According to SevenNet-l3i5 (machine-learned potential), CaTcF6 [Fm-3m] has a frequency of the lowest Γ-point optical mode (negative values denote imaginary frequencies) of 28.84 1/cm.
According to DFT-PBEsol, Ba4PbAt4 [C2/m] has a frequency of the lowest Γ-point optical mode (negative values denote imaginary frequencies) of 21.35 1/cm.
According to DFT-PBEsol, BaSrMg2Bi4 [I4mm] has a frequency of the lowest Γ-point optical mode (negative values denote imaginary frequencies) of -60.80 1/cm.
At the DFT-PBEsol level, YHfNi [P4/nmm] shows a frequency of the lowest Γ-point optical mode (negative values denote imaginary frequencies) of 79.99 1/cm.
According to rVV10, Ba5Ga [P4/mmm] has a frequency of the lowest Γ-point optical mode (negative values denote imaginary frequencies) of 24.05 1/cm.
According to DFT-PBEsol, CoCuAl [P2_1/m] has a frequency of the lowest Γ-point optical mode (negative values denote imaginary frequencies) of 76.99 1/cm.
At the DFT-PBEsol level, CoGa2 [Cmcm] shows a frequency of the lowest Γ-point optical mode (negative values denote imaginary frequencies) of 71.34 1/cm.
At the DFT-PBEsol level, LaTlSSe [R3m] shows a frequency of the lowest Γ-point optical mode (negative values denote imaginary frequencies) of 44.75 1/cm.
According to PET-OMat-S (machine-learned potential), Ru2NiCu5 [P3m1] has a frequency of the lowest Γ-point optical mode (negative values denote imaginary frequencies) of 41.20 1/cm.
According to rVV10, Pt3NiO8 [R-3m] has a frequency of the lowest Γ-point optical mode (negative values denote imaginary frequencies) of 127.8 1/cm.
At the PET-OMat-S (machine-learned potential) level, MgZrPdCu [F-43m] shows a frequency of the lowest Γ-point optical mode (negative values denote imaginary frequencies) of 84.44 1/cm.
At the DFT-PBEsol level, YNbN2 [Pnma] shows a frequency of the lowest Γ-point optical mode (negative values denote imaginary frequencies) of 115.5 1/cm.
According to EAM (force field), Fe4Co5 [I4/mmm] has a frequency of the lowest Γ-point optical mode (negative values denote imaginary frequencies) of 56.81 1/cm.
According to PET-MAD-S 1.6 (machine-learned potential), Au5Ag2 [C2/c] has a frequency of the lowest Γ-point optical mode (negative values denote imaginary frequencies) of 43.54 1/cm.
According to PET-OMAD-S (machine-learned potential), CaTiIr2Ge [I-4m2] has a frequency of the lowest Γ-point optical mode (negative values denote imaginary frequencies) of 110.2 1/cm.
According to DFT-PBEsol, PtAu3In2 [C2/m] has a frequency of the lowest Γ-point optical mode (negative values denote imaginary frequencies) of 32.32 1/cm.